a free-standing (001) film of 6 cation layers cut from polar orthorhombic (Pca21) Hf0.5Zr0.5O2, polar axis c, Hf and Zr in alternate planes, with 4 H2O taken up on each face and 1 × (H⁺ taken off on the positive face and H⁺ added on the negative face) per 26 Å² cell | HSE06 on r2SCAN+rVV10 geometries (remark: not checked against measurements; some molecules are loosely bound and turn easily; sensitive to the arrangement of H; the k-mesh can miss a band edge) | electron affinity (EA) based on the bulk conduction band edge, on the face with positive polarisation charge 1.65 eV | electron affinity from the bulk CBM at the negative polar surface 1.70 eV
monoclinic HfO₂, Os at the Hf position, net spin 2 μB at charge 0 and 1 μB at charge -1 | DD-r2SCAN (remark: such values missed their lab check) | photoluminescence linewidth at 0 K for recombination of a conduction-band electron with the defect in charge state 0 0.53 eV
Zr at the Σ3 (112)[1-10] symmetric tilt grain boundary in fcc Cu, one solute atom per 0.63 nm² | RPBE (remark: only its sign in r2SCAN was checked against measurements) | ΔW_sep per solute atom (Rice-Wang), solute at the most stable site of either fracture surface, negative for embrittlement 0.38 eV
clean TiN(100), (1-ethyl-1,4-cyclohexadiene)(ethylbenzene)ruthenium adsorbed on a full inhibitor layer of butanethiol (bound by BuSH → C4H9S* + ½ H2; 5.6 per nm²), 1.78 nm² cell, gas at 10 Pa | transition-state theory on r2SCAN+rVV10 (remark: not checked against measurements; the reference layer relaxed to a lower form; with estimated vibrations) | log₁₀ of the equilibrium fractional surface coverage of the undissociated molecule at 250 °C, reactions excluded -11.1
OH- and NH-terminated β-Si₃N₄(0001) (6.0 OH/nm², 6.0 NH/nm²), reaction O-[C4H12NSi]* + Ru(EtCp)2 → O-Ru(EtCp)* + [C4H12NSi]EtCp (Ru(EtCp)2 = bis(ethylcyclopentadienyl)ruthenium) at a full inhibitor layer of bis(dimethylamino)dimethylsilane (bound by SiMe2(NMe2)2 + H* → SiC4H12N* + C2H7N; 2.0 per nm²), 1.50 nm² cell, gas at 10 Pa | transition-state theory on r2SCAN+rVV10 (remark: not checked against measurements; from a constrained structure, not a true saddle; the final products' energy is unknown; the slab has a lower form; with estimated vibrations) | log10(r_net / s⁻¹) per site at 150 °C, competing reactions neglected -94.8 | log10(r_net / s⁻¹) per site at 250 °C, competing reactions neglected -76.9 | log10(r_net / s⁻¹) per site at 350 °C, competing reactions neglected -64.8
ZB InP, Au at the In position, charge -2, no free-carrier scattering | PBEsol (partly with r2SCAN force constants) + T-matrix and Boltzmann transport (remark: the same calculation in r2SCAN missed its lab check on dopants that give free carriers; the defect's scattering is probably a little low) | concentration of defects at which the phonon thermal conductivity at 300 K falls by 10% 1.3e+18 per cm³ | concentration of defects at which the phonon thermal conductivity at 300 K falls by 50% 4.1e+19 per cm³
freestanding Ga₂O₃ membrane with (100) faces and 6 cation layers, taken from the β polymorph (C2/m), indexed on a 12.2 × 3.0 × 5.8 Å cell, 2×1 cell, with 1 H2O taken up on each face per 35 Å² cell | one-shot HSE06 on r2SCAN+rVV10 orbitals and geometries (remark: not checked against measurements; sensitive to the arrangement of H; the k-mesh can miss a band edge) | ionisation potential averaged over the two faces 7.41 eV | electron affinity averaged over both surfaces 3.27 eV | calculated Eg (counting any surface states) 4.13 eV
clean (010) surface of orthorhombic NiSi (Pnma, b < a and b < c), aniline adsorbed, 1.13 nm² cell | transition-state theory on optB88-vdW//r2SCAN+rVV10 (remark: not checked against measurements; the slab has a lower form) | Arrhenius activation energy Ea,des for desorption of the intact molecule, T = 250 °C 1.78 eV | decadic logarithm of the molecular desorption rate constant in s⁻¹ at 150 °C -1.2 | decadic logarithm of the molecular desorption rate constant in s⁻¹ at 250 °C 2.9 | decadic logarithm of the molecular desorption rate constant in s⁻¹ at 350 °C 5.7 | decadic logarithm of the molecular desorption rate constant in s⁻¹ at 450 °C 7.6
gas-phase dissociative electron attachment e⁻ + Hf(OMe)3(SMe) → Hf(OMe)2(SMe)⁻ + OCH3 | B2GP-PLYP-D3(BJ)//ωB97X-D3(BJ) (remark: not checked against measurements) | thermodynamic energy threshold E_thr at 0 K 4.80 eV
4H-SiC [P6₃mc], vacancy–H complex (Vac_Si–Hᵢ), 4H polytype, charge -1, spin 1, on the hexagonal site of Si, about C3v symmetry, nucleus: C with 4 Si at 1.88 to 1.90 Å, 2.97 Å from the atom with the most spin, mean of 6 alike | r2SCAN on HSE06 geometries | spin-up minus spin-down electron count in the atom's Voronoi cell 0.037 electrons
α-cristobalite SiO₂(101) with a single-silanol density of 4.9 nm⁻², band of the Hf-Cl stretch of Cl bonded to Hf (2 modes per cell) at the reacting site after the step O-HfCl3* + H2S → O-HfCl2(SH)* + HCl (earlier: HfCl4 binds at O-H and loses Cl as HCl), 1.6 nm² cell | rev-vdW-DF2 (remark: not checked against measurements; the product may have lower forms; less sure, as it couples to atoms that were held) | out-of-plane IR intensity per cell 25 km/mol
CH₃CCHC(CH)O(ads) → CH₃CCHC(C)O(ads) + H(ads) on the Mo(321) surface | RPBE//rev-vdW-DF2 | activation energy from the adsorbed reactant 0.36 eV
Mg-substituted SrTiO₃ perovskite (1 Mg replacing Ti, 1 O vacancy, 8-f.u. cell), lowest arrangement found, stress-free, space group P1, pseudocubic axes a ≤ b ≤ c | DFT (PBEsol) (remark: not checked against measurements; the cell is polar, so this may be a frozen ferroelectric's response; omits the quantum motion that keeps real SrTiO3 non-polar; includes local shifts around the defects) | P_ion (formal charges) 4.3 μC/cm2
P + Fe system (two neutral atoms in free space), lowest electronic state found, head-on collision, by centre-of-mass energy | scalar-relativistic r2SCAN (remark: not checked against measurements) | classical turning point at 1000 eV 0.4597 angstrom | classical turning point at 3000 eV 0.3046 angstrom
Si substituting for Co at the coincidence interface of Si-terminated CoSi2(111) with Ta-terminated WC-type TaN(0001), one antisite atom per 0.86 nm², matched at 7:12 surface cells, rotated by 10.9°, TaN strained by -2.2% and -2.2% | r2SCAN meta-GGA (remark: not checked against measurements; an idealized interface, with no sites tried inside the TaN; the conductor would break within itself first) | free-surface segregation energy of an antisite atom from a substitutional site in bulk CoSi₂ to the CoSi₂ fracture surface (negative if bound) -1.42 eV
a-InGaZnO (In:Ga:Zn = 1:2:1), O atom (bonded to 3 Ga and 1 Zn at 1.84 to 2.31 Å), defect-free, quenched sample 1 | r2SCAN with semicore states (remark: such values missed their lab check; a learned potential made the glass) | oxygen-17 quadrupolar coupling C_Q -3.35 MHz
reaction Mo(cyclo[CCHCHCHCH])(Cp)* → Mo(Cp)* + cyclo[CCHCHCHCH]* on Si-terminated tetragonal MoSi2(112) | rev-vdW-DF2 | Mo–C distance in the transition state, breaking bond 3.17 angstrom | rigid-slab imaginary frequency at the first-order saddle point, given as a positive number 93 1/cm | total net Bader charge of the adsorbed species in the TS geometry -0.63 e | zero-point energy contribution to the forward activation barrier -0.01 eV
baddeleyite (ZrO₂), As at the O position, charge +2, spin 1/2, on the O site with 3 Zr at a mean 2.09 Å, about C1 symmetry, nucleus: O with 3 Zr at 2.10 to 2.23 Å and 1 As at 2.28 Å, 2.28 Å from the atom with the most spin | PBEsol on HSE06 geometries (remark: this charge is never the stable one; the sign means little, as η is near 1) | CQ(¹⁷O) 1.88 MHz
bare W(110), reaction MoO2Cl2 → MoO2Cl* + Cl* at a full inhibitor layer of dichlorodimethylsilane (bound by SiMe2Cl2 → SiC2H6* + 2 Cl*; 2.0 per nm²), 1.48 nm² cell, gas at 10 Pa | transition-state theory on optB88-vdW//r2SCAN+rVV10 (remark: not checked against measurements; the inhibitors move aside, over an unknown barrier; with estimated vibrations) | kB T² d ln k/dT for the reaction from the adsorbed state at 400 °C 0.12 eV | common logarithm of the forward reaction rate coefficient (per second, from the adsorbed state) at 400 °C 12.3 | log10 kr (reverse reaction, kr in s⁻¹) at 400 °C 8.0 | log10 of the reactive uptake coefficient at 400 °C 0.0
P42/nmc tetragonal HfO₂ containing 12.5% gallium and 12.5% niobium on the metal sites, stress-free, one quasi-random Hf24Ga4Nb4O64 cell | DFT-LDA (remark: not checked against measurements; the tetragonal cell is distorted, and is tetragonal only on average) | minimum pseudocubic lattice parameter 4.959 angstrom | intermediate pseudocubic lattice parameter 4.992 angstrom | longest pseudocubic lattice constant 5.140 angstrom
reaction TiCl₄(g) + Si₂H₆(g) → Ti(SiH₃)Cl₃(g) + SiH₃Cl(g) | ωB97X-D3(BJ) | activation entropy ΔS‡ at 298 K and 1 bar for the singlet pathway from isolated reactants -158.0 J/(mol K) | ZPE(TS) − ΣZPE(isolated reactants) for the singlet path 6.6 kJ/mol
planar-constrained hexagonal h-Al₀.₆₇Sc₀.₃₃N with 4.17% of the cations replaced by In, stress-free, one quasi-random Al30Sc16In2N48 cell | r2SCAN meta-GGA (remark: the same calculation in HSE06 missed its lab check) | calculated Eg (counting any defect levels) 2.00 eV
a-InGaZnO (In:Ga:Zn = 3:1:1), In atom (neighbours O at 2.14, 2.14, 2.15, 2.18 and 2.22 Å; nearest metal Zn at 3.02 Å; 4.5 Å from the defect) at an O vacancy (charge +1; the missing O was bonded to 3 In and 1 Zn; nearest metals In at 2.1 Å, In at 2.3 Å, Zn at 2.6 Å, In at 2.7 Å and Zn at 2.9 Å) | HSE06 on r2SCAN geometries (remark: a learned potential made the glass; it may ionize in a larger cell; this form is never the stable one in HSE06) | site-projected s spin magnetisation (PAW sphere) 0.006 electrons | p-electron spin moment of the atom within its PAW sphere 0.000 electrons | d spin density integrated over the atom's PAW sphere 0.000 electrons
rocksalt TaC [Fm-3m] | PBEsol + Boltzmann transport with electron-phonon scattering (remark: the same calculation in r2SCAN missed its lab check; the phonons aren't converged) | ρph(295 K) 15.3 μΩ cm | λ_mfp at 295 K, from ρλ/ρe-ph 4.54 nm
gas-phase reaction Sn(OtBu)4 → Sn(OH)(OtBu)3 + Me2C=CH2 | ωB97M-V//PBE0-D3(BJ) (remark: not checked against measurements) | enthalpy of activation, ΔH‡, at T = 298 K for one step 236.3 kJ/mol | ΔG‡ (298 K, 1 bar), one step 229 kJ/mol | ΔG‡ (500 K, 1 bar), one step 224 kJ/mol | ΔG‡ (700 K, 1 bar), one step 219 kJ/mol
clean Co(0001) surface, surface Co atom (bonded to H and 9 Co; level with the adsorbate-free surface's top heavy atom; one of 4 alike) beside reacted SiH2Cl2 (split into Cl2Si (on Co) and 2 × H (on Co)), coverage 1.19 per nm² | r2SCAN on r2SCAN+rVV10 geometries (remark: other products may be lower) | ground-state Bader charge of Co 0.07 e | net Bader charge of the core-ionized cobalt atom, core-hole charge included -0.06 e | local spin magnetic moment on Co in the ground state 1.82 μ_B | on-site spin magnetic moment μs of Co (XPS final state, with core hole) 0.47 μ_B
product complex of the gas-phase protolysis InCp + HCOOH → In(HCOO) + CpH, singlet | PW6B95-D3(BJ)//ωB97X-D3(BJ) (remark: not checked against measurements) | H − H(separated reactants) at 298 K -24.0 kJ/mol
Hf₀.₅Zr₀.₅O₂ (polar orthorhombic Pca2₁) doped with Fe on 18.8% of the cation sublattice and charge-balanced by vacancies on 4.69% of O sites, stress-free, one quasi-random Hf13Zr13Fe6O61 cell, uniform polarization reversal with the polar and spacer layers swapping roles | HSE06 on r2SCAN+rVV10 geometries (remark: not checked against measurements; includes an atom's hop to another site; an electronic state is unsure) | polarization switching barrier 49.8 meV per formula unit
low-density a-InGaZnO₄ model with ρ = 4.75 g·cm⁻³, O atom (neighbours Ga at 1.81 Å (which has 3 O), Ga at 1.91 Å (4 O), In at 2.22 Å (5 O); 3.14 Å from the defect) at an O vacancy (charge +2; the missing O was bonded to 1 In and 1 Ga; nearest metals In at 2.4 Å, Ga at 2.5 Å, In at 3.0 Å, Ga at 3.3 Å and Zn at 3.3 Å) | r2SCAN meta-GGA (remark: not checked against measurements; a learned potential made the glass; includes a lasting rearrangement of the glass; without the cell's charged background, about 0.2 eV higher per unit of positive charge; with the core hole its sign may differ) | O 1s binding energy shift without final-state effects, relative to the O average in the defect-free film 0.96 eV | O 1s BE shift (initial state only, same atom, defective minus pristine) 0.90 eV
gas-phase dissociative electron attachment e⁻ + InMe2(nPr) → InMe2⁻ + nPr | ωB97M-V//ωB97X-D3(BJ) (remark: not checked against measurements) | thermodynamic energy threshold E_thr at 0 K 1.32 eV
AlSb [F-43m], Sn on Al's site, charge +1, no free-carrier scattering | r2SCAN + T-matrix and Boltzmann transport (remark: this method missed its lab check on dopants that give free carriers; the defect's scattering is probably a little low) | phonon thermal conductivity at 300 K and a defect density of 1 × 10¹⁷ cm⁻³ 62.7 W m-1 K-1 | 300 K lattice thermal conductivity at a defect density of 1E18 cm-3 61.7 W m-1 K-1 | lattice thermal conductivity at 300 K for a defect concentration of 1 × 10¹⁹ cm⁻³ 54.2 W m-1 K-1 | lattice thermal conductivity κL (300 K, 1e20 defects/cm³) 31.1 W m-1 K-1 | phonon thermal conductivity at 300 K and a defect density of 1 × 10²¹ cm⁻³ 11.7 W m-1 K-1
rutile GeO₂ [P4₂/mnm], Al at the Ge position, charge -1, no free-carrier scattering, 1e20 defects/cm³, averaged over directions | HSE06 (partly with r2SCAN force constants) + T-matrix and Boltzmann transport (remark: the same calculation in r2SCAN missed its lab check on dopants that give free carriers; the defect's scattering is probably a little low) | lattice thermal conductivity κL at 300 K including only the force-constant perturbation of the defect 50.6 W m-1 K-1